DFT-r2SCAN gives Ti₂CrPd (P4/mmm) a density ρ of 7.18 g/cm³, an energy above the lowest-energy combination of other phases of 31 meV atom⁻¹, a cohesive energy of 4.55 eV per atom and a N(EF) of 0.63 per eV per atom.

r²SCAN+U gives vanadium sesquioxide (V₂O₃) (C2/c) a density ρ of 4.91 g/cm³ and an energy above the lowest-energy combination of other phases of -47 meV atom⁻¹. As measured, V2O3 (R-3c) has a density of 4.85 g/cm³.

BEEF-vdW gives LaMgNi₄ (F4̄3m) a density ρ of 7.09 g/cm³, an energy above the lowest-energy combination of other phases of -21 meV atom⁻¹ and a N(EF) of 1.00 per eV per atom.

DFT-r2SCAN gives chromium(II) sulfide (CrS) (P6₃/mmc) a density ρ of 4.37 g/cm³, an energy above the lowest-energy combination of other phases of 27 meV atom⁻¹, a cohesive energy of 4.09 eV per atom and a N(EF) of 0.40 per eV per atom. Measurements on CrS (P63/mmc) find a density of 4.85 g/cm³ (hexagonal). Measurements on CrS (phase not stated) find a cohesive energy of 824 kJ/mol (heats of formation).

DFT-r2SCAN predicts that Ca₅B₂ (C2/c) (spin-paired calculation) has a density ρ of 1.99 g/cm³, a cohesive energy of 2.99 eV per atom and a N(EF) of 0.358 per eV per atom.

DFT-r2SCAN gives Nb₃P₂ (P4/m) a density ρ of 7.11 g/cm³, an energy above the lowest-energy combination of other phases of 47 meV atom⁻¹, a cohesive energy of 6.18 eV per atom and a N(EF) of 0.50 per eV per atom.

DFT-r2SCAN predicts that Ti3Tl (I4/mmm) has a density ρ of 7.85 g/cm³, an energy above the lowest-energy combination of other phases of 13 meV atom⁻¹, a cohesive energy of 4.09 eV per atom and a N(EF) of 0.56 per eV per atom.

r²SCAN+rVV10 gives SrY₂Te₄ (P2/m) a density ρ of 5.06 g/cm³, an energy above the lowest-energy combination of other phases of 17 meV atom⁻¹ and a cohesive energy of 4.72 eV per atom.

DFT-r2SCAN predicts that Cu₂ZnGeTeS₃ (Cm) has a density ρ of 4.96 g/cm³, an energy above the lowest-energy combination of other phases of 52 meV atom⁻¹ and a cohesive energy of 3.47 eV per atom.

r²SCAN+D4 predicts that BiScTe₃ (R3m) has a density ρ of 6.50 g/cm³ and an energy above the lowest-energy combination of other phases of 24 meV atom⁻¹.

DFT-r2SCAN gives distrontium rhodate (Sr₂RhO₄) (I4/mmm) a density ρ of 5.94 g/cm³, an energy above the lowest-energy combination of other phases of 12 meV atom⁻¹, a cohesive energy of 5.12 eV per atom and a N(EF) of 0.30 per eV per atom.

DFT-r2SCAN predicts that GaNb2VO8 (P21212) has a density ρ of 5.63 g/cm³, an energy above the lowest-energy combination of other phases of 27 meV atom⁻¹ and a cohesive energy of 6.26 eV per atom.

DFT-r2SCAN gives Rh₂CuZn₃ (Cmmm) a density ρ of 9.86 g/cm³, an energy above the lowest-energy combination of other phases of -3 meV atom⁻¹, a cohesive energy of 3.58 eV per atom and a N(EF) of 0.17 per eV per atom.

DFT-r2SCAN predicts that HfCu4Si2 (P42/mnm) has a density ρ of 8.74 g/cm³, an energy above the lowest-energy combination of other phases of -14 meV atom⁻¹, a cohesive energy of 4.80 eV per atom and a N(EF) of 0.32 per eV per atom.

DFT-r2SCAN gives GdZnGa (P63/mmc) a density ρ of 7.92 g/cm³, an energy above the lowest-energy combination of other phases of 19 meV atom⁻¹, a cohesive energy of 3.39 eV per atom and a N(EF) of 0.52 per eV per atom.

DFT-r2SCAN predicts that wurtzite-derived Zn₂PN₃ has a density ρ of 5.40 g/cm³, an energy above the lowest-energy combination of other phases of -202 meV atom⁻¹ and a cohesive energy of 4.00 eV per atom.